Compound; System; Method; Remark; Result
perovskite CaTiO3 with 2 Ta substituting for Ti and 1 Ca vacancy per 8 formula units; lowest-energy configuration found, zero stress, space group P1, pseudocubic axes a ≤ b ≤ c, single-domain response at 0 K and constant strain; r2SCAN+rVV10 with PBEsol's Born charges and ε∞; "this method missed its lab check; the cell is polar, so this may be a frozen ferroelectric's response; r2SCAN+rVV10 overestimates undoped CaTiO3's permittivity"; "average static dielectric constant 92.8; static k-value in the a direction 108; static dielectric tensor component εbb 117; c-axis static dielectric constant 52.7"
Hf0.5Zr0.5O2:Si (6.25 cat%) in the monoclinic P21/c phase; Hf15Zr15Si2O64 SQS supercell, one configuration, matched to the polar phase's (001) plane at +1% biaxial strain, own lowest-energy orientation; PBEsol; not checked against measurements; "one third of the trace of the static dielectric tensor at fixed strain 19.0; low-frequency clamped dielectric constant normal to the film, long and twofold axes in-plane 21.3; tr(ε∞)/3 5.02; smallest principal static relative permittivity, strain-clamped 16.7; intermediate principal static dielectric constant at constant strain 19.0; largest eigenvalue of the static dielectric tensor at fixed strain 21.4"
monoclinic (P21/c) Hf0.5Zr0.5O2 with Ca on 6.25% of the cation sites and compensating vacancies on 3.12% of the O sites; stress-free, one quasi-random Hf15Zr15Ca2O62 cell; r2SCAN; -; "one third of the trace of the static dielectric tensor at fixed strain 18.5; smallest principal static relative permittivity, strain-clamped 15.6; intermediate principal static dielectric constant at constant strain 19.4; largest eigenvalue of the static dielectric tensor at fixed strain 20.4"
ZrO2:Ce (12.5 cat%) in the monoclinic P21/c phase; Zr28Ce4O64 SQS supercell, one configuration, matched to the polar phase's (111) plane at +2% biaxial strain, own lowest-energy orientation; r2SCAN; not checked against measurements; "one third of the trace of the static dielectric tensor at fixed strain 24.0; static κ normal to the film at fixed strain, with the long axis about 55° and the 2-fold axis about 55° off the film normal and the normal in the obtuse angle 24.8; tr(ε∞)/3 5.25; smallest principal static relative permittivity, strain-clamped 21.0; intermediate principal static dielectric constant at constant strain 25.0; largest eigenvalue of the static dielectric tensor at fixed strain 26.1"
tetragonal (P42/nmc) phase of HfO2 doped with Sc on 18.8% of cation sites, with 4.69% of the O sites vacant for charge compensation; relaxed lattice parameters and positions (zero stress), one Hf26Sc6O61 SQS, no configurational averaging; PBEsol; "the same calculation in r2SCAN+rVV10 missed its lab check; the tetragonal cell is distorted, and is tetragonal only on average; nearer to cubic than to tetragonal"; "one third of the trace of the static dielectric tensor at fixed strain 25.2; smallest principal static relative permittivity, strain-clamped 23.4; intermediate principal static dielectric constant at constant strain 24.9; largest eigenvalue of the static dielectric tensor at fixed strain 27.3"
Pca2₁ ZrO2 with 12.5% Dy on cation sites, compensated by vacancies on 3.12% of O sites; relaxed lattice parameters and positions (zero stress), one Zr28Dy4O62 SQS, no configurational averaging; LDA; a more distorted form of the stress-free polar phase is lower; "one third of the trace of the static dielectric tensor at fixed strain 28.0; static dielectric constant for E ∥ a (long axis), clamped cell 20.6; constant-strain static dielectric constant, b-axis component 25.8; ε33^S (static, polar axis c) 37.4"
TiO2:Pb (rutile, 1 Pb_Ti + 1 V_O in 8 f.u.); lowest-energy config. found, zero-stress cell, s.g. Cm, ideal-rutile axes a ≤ b, monodomain, const. strain, 0 K; r2SCAN+rVV10 with PBEsol's Born charges and ε∞; "this method missed its lab check; the rutile cell is partly reconstructed; the cell is polar, so this may be a frozen ferroelectric's response; undoped rutile TiO2 comes out much too soft"; "average static dielectric constant 53.7; static k-value in the a direction 51.4; static dielectric tensor component εbb 51.4; c-axis static dielectric constant 58.4"
polar orthorhombic (Pca21) Hf0.5Zr0.5O2 with Ba on 6.25% of the cation sites and compensating vacancies on 3.12% of the O sites; (001) film at +2% biaxial strain, one quasi-random Hf15Zr15Ba2O62 cell; LDA; not checked against measurements; "one third of the trace of the static dielectric tensor at fixed strain 25.7; static dielectric constant normal to the film at fixed strain 26.9; tr(ε∞)/3 5.25; static dielectric constant for E ∥ a (long axis), clamped cell 23.3; constant-strain static dielectric constant, b-axis component 27.0; ε33^S (static, polar axis c) 26.9"